DFT results

Within WC, rhombohedral Sc₂GeTe (#166) (remark: doubtful: it includes the strain energy of another functional's geometry) is found to have a ΔEf of -1.10 eV/atom.

trigonal Ti₄AlGaO₂ (#164) (superlattice, 2/2 stacking) was studied in HSE06 hybrid DFT, where its ΔEf equals -1.52 eV/atom.

Within EV93, orthorhombic ordered AlSb₀.₅As₀.₅ (#65) (superlattice, 1/1 stacking) is found to have a directionally averaged hole effective mass (harmonic mean) of 0.369 m_e and a median energy of optical transitions of 4.168 eV.

Within DFT (PBEsol), tetragonal Sc₆Ru₄FeCo (#123) (superlattice, 2/2 stacking) is found to have a net spin moment of 0.12 Bohr magnetons per atom.

Within DFT (PBEsol), orthorhombic HfMn₂Co₂Zn (#44) (superlattice, 1/1 stacking) (remark: not the ground state) is found to have a calculated band gap of 0.00 eV.

Within AM05, cubic HfFeZn₄ (#216) is found to have a directionally averaged hole effective mass (harmonic mean) of 0.339 m_e.

cubic MgY₃C (#221) was studied in r2SCAN meta-GGA, where its unit cell dimension a equals 4.993 Å, its crystallographic density Dx equals 4.041 g cm⁻³, its mean nearest-neighbour (NN) spacing equals 2.704 Å and its mean nearest-neighbour (NN) distance of magnesium for a coordination number of 12 equals 3.531 Å.

Within SevenNet-0 (machine-learned potential), trigonal LiCoIrSi (#156) (superlattice, 3/3 stacking) is found to have a Hill-averaged shear modulus GH of 53.60 GPa, a Hill Young's modulus EH of 147.4 GPa, a ν_VRH of 0.375, a polycrystalline P-wave velocity of 5.109 km/s, an aggregate shear-wave velocity VS of 2.284 km/s and a Debye temperature ΘD from the average sound velocity of 339.2 K.

Within DFT-LDA, orthorhombic HfZrRh₂Pd₂Ag₂ (#47) (superlattice, 1/1 stacking) (remark: doubtful: it includes the strain energy of another functional's geometry) is found to have a ΔEf of -0.62 eV/atom.

Within r2SCAN meta-GGA, K2ZrTiO6 (P2/m) (2 + 2 superlattice) is found to have an average electron effective mass of 1.69 m_e.

Within HSE06 hybrid DFT, trigonal V₂CoNiSi₂ (#164) (superlattice, 2/2 stacking) is found to have a density of states within about 0.4 eV of the Fermi energy of 0.496 states/eV per atom.

MnAsTe2 (R-3m) (1 + 1 superlattice) was studied in r2SCAN+SOC, where its density of states within about 0.4 eV of the Fermi energy equals 0.609 states/eV per atom, its maximum local spin moment equals 4.144 Bohr magnetons and its largest magnitude of the atomic orbital moment μL equals 0.027 Bohr magnetons.

EuLiTeH (P4/nmm) was studied in DFT (PBEsol), where its elastic modulus C44 equals 37.22 GPa, its maximum phonon frequency at Γ (simulation cell) equals 877.9 cm⁻¹, its maximum local spin moment equals 6.675 Bohr magnetons, its ν_VRH equals 0.214, its polycrystalline P-wave velocity equals 3.510 km/s and its aggregate shear-wave velocity VS equals 2.117 km/s.

Within r2SCAN meta-GGA, orthorhombic TaTi (#51) (superlattice, 2/2 stacking) is found to have a mean nearest-neighbour (NN) distance of tantalum for a coordination number of 11 of 2.955 Å.

orthorhombic HfFeZn₂Ag₂ (#44) (superlattice, 1/1 stacking) was studied in HISS, where its volume per atom equals 16.7 Å³/atom.

orthorhombic Sr₂SiGeO₆ (#51) (superlattice, 2/2 stacking) was studied in SevenNet-l3i5 (machine-learned potential), where its Hill-averaged shear modulus GH equals 114.6 GPa, its Hill Young's modulus EH equals 283.9 GPa, its ν_VRH equals 0.238, its polycrystalline P-wave velocity equals 7.627 km/s, its aggregate shear-wave velocity VS equals 4.470 km/s and its Debye temperature ΘD from the average sound velocity equals 668.2 K.

Within SG4, tetragonal Hg₂SnGeP₄ (#82) is found to have a volume per atom of 23.4 Å³/atom.

Within PBEsol+SOC, rhombohedral CsGdS₂ (#166) is found to have a calculated band gap of 1.60 eV.

half-Heusler TmPtSb was studied in HSE06 hybrid DFT (remark: doubtful: the run may have ended in a false, metastable or unconverged electronic or spin state), where its net spin moment equals 0.63 Bohr magnetons per atom.

Within r2SCAN meta-GGA, tetragonal SnSiC (#119) is found to have a volume per atom of 16.8 Å³/atom.

Within r2SCAN+D3(BJ), monoclinic TiZrSSe₃ (#6) is found to have a volume per atom of 23.1 Å³/atom.

Within WC, rhombohedral ZnCdTi₂O₆ (#146) (superlattice, 1/1 stacking) (remark: doubtful) is found to have an average electron effective mass of 2.27 m_e.

Within BEEF-vdW, orthorhombic AgCu₂ (#63) is found to have a density of states within about 0.4 eV of the Fermi energy of 0.279 states/eV per atom.

tetragonal Ta₂VFe (#123) was studied in WC, where its density of states within about 0.4 eV of the Fermi energy equals 0.810 states/eV per atom, its spin polarisation near the Fermi level equals 8.95 %, its maximum local spin moment equals 0.530 Bohr magnetons, its magnetocrystalline anisotropy per atom (positive favours an easy axis over an easy plane) equals -0.076 meV atom⁻¹, its E_MCA/V (easy axis positive) equals -0.836 MJ/m³ and its orbital part of the moment on the most strongly magnetic element equals 0.026 Bohr magnetons.